Calculated properties

rev-vdW-DF2 predicts that the surface reaction cyclo[CCHCHCHCH]* → cyclo[CCCHCHCH]* + H* over the Si-terminated (10$\bar{1}$2) plane of NbSi$_2$ has a breaking C-H bond distance at the TS of 1.56 Å, a modulus of the imaginary harmonic frequency of the transition structure on a rigid slab of 828 cm^-1, a total net Bader charge of the adsorbed species in the TS geometry of -2.05 e and a ZPE difference between transition state and initial state of -0.23 eV. rev-vdW-DF2 gives cyclo[C(CHC)CHCHCHCH]* + O* → cyclo[C(CC)CHCHCHCH]* + OH* on Mo(110) a breaking C-H bond distance at the TS of 1.63 Å, a r(H···O) of the newly forming bond in the transition structure of 1.22 Å, a modulus of the imaginary harmonic frequency of the transition structure on a rigid slab of 1476 cm^-1, a total net Bader charge of the adsorbed species in the TS geometry of -2.61 e and a ZPE difference between transition state and initial state of -0.14 eV. rev-vdW-DF2 gives Ni(CH$_2$CHCH$_2$)_ads → Ni(CH$_2$CHCH)_ads + H_ads on silicon-terminated NiSi$_2$(111) (remark: the barrier may be too low, as DFT didn't follow the whole path) a breaking C-H bond distance at the TS of 1.57 Å, a modulus of the imaginary harmonic frequency of the transition structure on a rigid slab of 883 cm^-1, a total net Bader charge of the adsorbed species in the TS geometry of -0.61 e and a ZPE difference between transition state and initial state of -0.15 eV. rev-vdW-DF2 predicts that the elementary step CH* → C* + H* on TiN(100) (N/Ti-terminated) has a breaking C-H bond distance at the TS of 2.05 Å, a modulus of the imaginary harmonic frequency of the transition structure on a rigid slab of 554 cm^-1, a total net Bader charge of the adsorbed species in the TS geometry of -0.26 e and a ZPE difference between transition state and initial state of -0.16 eV. rev-vdW-DF2 gives the surface reaction CH$_3$NHCH* → CH$_3$NHC* + H* on the Ni-terminated δ-Ni$_2$Si(100) surface (axes b < a < c) a breaking C-H bond distance at the TS of 1.65 Å, a modulus of the imaginary harmonic frequency of the transition structure on a rigid slab of 617 cm^-1, a total net Bader charge of the adsorbed species in the TS geometry of -0.15 e and a ZPE difference between transition state and initial state of -0.17 eV. rev-vdW-DF2 predicts that the reaction (EtCp)* + O* → cyclo[C(CHCH3)CHCHCHCH]* + OH* on Rh(211) has a breaking C-H bond distance at the TS of 1.38 Å, a r(H···O) of the newly forming bond in the transition structure of 1.36 Å, a modulus of the imaginary harmonic frequency of the transition structure on a rigid slab of 1617 cm^-1, a total net Bader charge of the adsorbed species in the TS geometry of -0.72 e and a ZPE difference between transition state and initial state of -0.13 eV. rev-vdW-DF2 predicts that CH$_3$CHCH* → CH$_2$CHCH* + H* on Cu(111) has a breaking C-H bond distance at the TS of 1.72 Å, a modulus of the imaginary harmonic frequency of the transition structure on a rigid slab of 920 cm^-1, a total net Bader charge of the adsorbed species in the TS geometry of -0.55 e and a ZPE difference between transition state and initial state of -0.19 eV. rev-vdW-DF2 gives the reaction CH2CCHCCH* → CHCCHCCH* + H* on Al-terminated RuAl(100) a breaking C-H bond distance at the TS of 1.77 Å, a modulus of the imaginary harmonic frequency of the transition structure on a rigid slab of 827 cm^-1, a total net Bader charge of the adsorbed species in the TS geometry of -4.02 e and a ZPE difference between transition state and initial state of -0.15 eV. rev-vdW-DF2 predicts that the reaction cyclo[CH2CH2CH2CH2CH2]* → cyclo[CH2CH2CH2CH2CH]* + H* on N-terminated ε-TaN(10-11) has a breaking C-H bond distance at the TS of 1.45 Å, a modulus of the imaginary harmonic frequency of the transition structure on a rigid slab of 960 cm^-1, a total net Bader charge of the adsorbed species in the TS geometry of -0.36 e and a ZPE difference between transition state and initial state of -0.14 eV. rev-vdW-DF2 predicts that the reaction CH3C* → CH2C* + H* on Ir(211) has a breaking C-H bond distance at the TS of 1.49 Å, a modulus of the imaginary harmonic frequency of the transition structure on a rigid slab of 772 cm^-1, a total net Bader charge of the adsorbed species in the TS geometry of -0.27 e and a ZPE difference between transition state and initial state of -0.12 eV. rev-vdW-DF2 gives cyclo[C(CHCH)CCHCHCHCH]* + O* → cyclo[C(CCH)CCHCHCHCH]* + OH* on Ru(10$\bar{1}$5) a breaking C-H bond distance at the TS of 1.49 Å, a r(H···O) of the newly forming bond in the transition structure of 1.29 Å, a modulus of the imaginary harmonic frequency of the transition structure on a rigid slab of 1700 cm^-1, a total net Bader charge of the adsorbed species in the TS geometry of -1.81 e and a ZPE difference between transition state and initial state of -0.13 eV. rev-vdW-DF2 gives the reaction CH3CH* + O* → CH2CH* + OH* on W(110) a breaking C-H bond distance at the TS of 1.52 Å, a r(H···O) of the newly forming bond in the transition structure of 1.22 Å, a modulus of the imaginary harmonic frequency of the transition structure on a rigid slab of 1336 cm^-1, a total net Bader charge of the adsorbed species in the TS geometry of -1.70 e and a ZPE difference between transition state and initial state of -0.11 eV. rev-vdW-DF2 gives Rh(CH$_2$CHCH$_2$)$_2$* -> Rh(CH$_2$CHCH$_2$)(CH$_2$CHCH)* + H* on RhSi(011) with the MnP structure, Si-terminated, in the b < a < c setting a breaking C-H bond distance at the TS of 1.39 Å, a modulus of the imaginary harmonic frequency of the transition structure on a rigid slab of 683 cm^-1, a total net Bader charge of the adsorbed species in the TS geometry of -1.75 e and a ZPE difference between transition state and initial state of -0.16 eV. rev-vdW-DF2 predicts that the reaction Cu(C2H5)* → Cu(C2H4)* + H* on Al-terminated θ-CuAl2(001) (remark: the barrier may be too low, as DFT didn't follow the whole path) has a breaking C-H bond distance at the TS of 1.52 Å, a modulus of the imaginary harmonic frequency of the transition structure on a rigid slab of 981 cm^-1, a total net Bader charge of the adsorbed species in the TS geometry of -0.82 e and a ZPE difference between transition state and initial state of -0.13 eV. rev-vdW-DF2 gives cyclo[CH$_2$CH$_2$CH$_2$CH$_2$CH$_2$]* → cyclo[CH$_2$CH$_2$CH$_2$CH$_2$CH]* + H* on Co/Si-terminated CoSi(100) a breaking C-H bond distance at the TS of 1.71 Å, a modulus of the imaginary harmonic frequency of the transition structure on a rigid slab of 555 cm^-1, a total net Bader charge of the adsorbed species in the TS geometry of -0.26 e and a ZPE difference between transition state and initial state of -0.10 eV. rev-vdW-DF2 gives C$_2$H$_5$* dissociation into CH$_3$CH* and H* on the Si-terminated C49-TiSi$_2$(021) surface (a < c < b) a breaking C-H bond distance at the TS of 1.84 Å, a modulus of the imaginary harmonic frequency of the transition structure on a rigid slab of 291 cm^-1, a total net Bader charge of the adsorbed species in the TS geometry of -1.31 e and a ZPE difference between transition state and initial state of -0.16 eV. rev-vdW-DF2 predicts that CH$_3$CC_ads → CH$_2$CC_ads + H_ads on aluminum-terminated Al$_3$Ti(110) has a breaking C-H bond distance at the TS of 1.70 Å, a modulus of the imaginary harmonic frequency of the transition structure on a rigid slab of 1096 cm^-1, a total net Bader charge of the adsorbed species in the TS geometry of -3.13 e and a ZPE difference between transition state and initial state of -0.17 eV. rev-vdW-DF2 predicts that the surface reaction CH$_4$_ads → CH$_3$_ads + H_ads on RhAl(110), Al/Rh termination has a breaking C-H bond distance at the TS of 1.60 Å, a modulus of the imaginary harmonic frequency of the transition structure on a rigid slab of 966 cm^-1, a total net Bader charge of the adsorbed species in the TS geometry of -0.12 e and a ZPE difference between transition state and initial state of -0.12 eV. rev-vdW-DF2 predicts that the reaction Ni(dmap)2* + O* → Ni(CH3N(CH2)CH2CH(CH3)O)(dmap)* + OH* on Ni(111) (dmap: 1-dimethylamino-2-propoxide) has a breaking C-H bond distance at the TS of 1.51 Å, a r(H···O) of the newly forming bond in the transition structure of 1.19 Å, a modulus of the imaginary harmonic frequency of the transition structure on a rigid slab of 1401 cm^-1, a total net Bader charge of the adsorbed species in the TS geometry of -1.05 e and a ZPE difference between transition state and initial state of -0.20 eV. rev-vdW-DF2 predicts that the reaction CH2* → CH* + H* on Al-terminated Al3Ta(110) has a breaking C-H bond distance at the TS of 1.81 Å, a modulus of the imaginary harmonic frequency of the transition structure on a rigid slab of 768 cm^-1, a total net Bader charge of the adsorbed species in the TS geometry of -2.09 e and a ZPE difference between transition state and initial state of -0.16 eV. rev-vdW-DF2 predicts that the surface reaction CH$_2$NH$_2$_ads → CHNH$_2$_ads + H_ads on NiSi(111), Ni/Si termination has a breaking C-H bond distance at the TS of 1.94 Å, a modulus of the imaginary harmonic frequency of the transition structure on a rigid slab of 192 cm^-1, a total net Bader charge of the adsorbed species in the TS geometry of -0.80 e and a ZPE difference between transition state and initial state of -0.19 eV. rev-vdW-DF2 gives the reaction CH3CH2CH2C* → CH3CH2CHC* + H* on Al/Ni-terminated NiAl(110) a breaking C-H bond distance at the TS of 1.65 Å, a modulus of the imaginary harmonic frequency of the transition structure on a rigid slab of 874 cm^-1, a total net Bader charge of the adsorbed species in the TS geometry of -1.35 e and a ZPE difference between transition state and initial state of -0.16 eV. rev-vdW-DF2 gives the splitting of cyclo[CCH$_2$CH$_2$CHCHCH$_2$CH$_2$CH] into cyclo[CCH$_2$CHCHCHCH$_2$CH$_2$CH] and atomic hydrogen on silicon-terminated IrSi(011) (all species adsorbed, axes b < a < c) a breaking C-H bond distance at the TS of 1.23 Å, a modulus of the imaginary harmonic frequency of the transition structure on a rigid slab of 84 cm^-1, a total net Bader charge of the adsorbed species in the TS geometry of -0.73 e and a ZPE difference between transition state and initial state of -0.09 eV. rev-vdW-DF2 gives the reaction CH3NCH2* → CH3NCH* + H* on Si-terminated ZrSi2(021) (axes c < a < b) a breaking C-H bond distance at the TS of 1.59 Å, a modulus of the imaginary harmonic frequency of the transition structure on a rigid slab of 923 cm^-1, a total net Bader charge of the adsorbed species in the TS geometry of -1.38 e and a ZPE difference between transition state and initial state of -0.18 eV.